Computed values

* a single Hf adatom on monolayer 1T-HfS2: r2SCAN+rVV10 in VASP (remark: this method missed its lab check on barriers; may depend on the cell and k-mesh; assumes that the spin changes freely along the path) adatom migration barrier for hopping in the most favorable direction 0.839 eV